Calculated properties

Pb4SSe2Te (P4/mmm) was studied in DFT-PBEsol, where its volume equals 29.1 Å³/atom.